DFT results

YRhAuAg [Pmmm], neutral Ag-on-Rh antisite, 32-atom cell
functional: r2SCAN+SOC
density of electronic states g(E) within roughly 0.4 eV on either side of the Fermi level: 0.387 states/eV per atom

ScHfIr2 [P4/mmm], Ag substituting for Ir, 1 in 16
functional: HSE06 hybrid DFT
density of electronic states g(E) within roughly 0.4 eV on either side of the Fermi level: 0.355 states/eV per atom

Ti<sub>4</sub>CP<sub>2</sub>N [P-3m1]
functional: DFT (PBEsol)
density of electronic states g(E) within roughly 0.4 eV on either side of the Fermi level: 0.439 states/eV per atom

Y2ScAg [P4/mmm], Cd substituting for Sc, 1 in 8
functional: r2SCAN+SOC
density of electronic states g(E) within roughly 0.4 eV on either side of the Fermi level: 1.305 states/eV per atom

TiTaC [R3m]
functional: rMS-RPBEl
density of electronic states g(E) within roughly 0.4 eV on either side of the Fermi level: 0.629 states/eV per atom

Rh<sub>2</sub>IrTi [P4/mmm]
functional: r2SCAN meta-GGA
density of electronic states g(E) within roughly 0.4 eV on either side of the Fermi level: 0.795 states/eV per atom

Ga<sub>2</sub>Ti<sub>6</sub>P [P-62m], Mn<sub>Ti</sub> (12-fold site), 1 in 18
functional: r2SCAN meta-GGA
density of electronic states g(E) within roughly 0.4 eV on either side of the Fermi level: 0.735 states/eV per atom

ZrY<sub>2</sub>Mg<sub>6</sub> [P6/mmm]
functional: HISS
density of electronic states g(E) within roughly 0.4 eV on either side of the Fermi level: 0.642 states/eV per atom

Rh<sub>3</sub>Nb<sub>2</sub>Ta [P4/mmm], neutral Ta<sub>Nb</sub>, 24-atom cell
functional: HSE06 hybrid DFT
density of electronic states g(E) within roughly 0.4 eV on either side of the Fermi level: 0.662 states/eV per atom

B2 MnNi, Au<sub>Ni</sub>, 1 in 16
functional: r2SCAN meta-GGA
density of electronic states g(E) within roughly 0.4 eV on either side of the Fermi level: 0.504 states/eV per atom
spin polarisation of the electronic states near the Fermi level: -39.62 %
total spin moment m<sub>s</sub> of the cell: 76.03 Bohr magnetons
maximum local spin moment: 3.883 Bohr magnetons

AlPt<sub>5</sub>Hf [P4/mmm], Ni<sub>Pt</sub> (11-fold site), 1 in 20
functional: DFT (PBEsol)
density of electronic states g(E) within roughly 0.4 eV on either side of the Fermi level: 0.390 states/eV per atom

Ga<sub>3</sub>LaMg<sub>9</sub> [P-1]
functional: DFT (PBEsol)
density of electronic states g(E) within roughly 0.4 eV on either side of the Fermi level: 0.409 states/eV per atom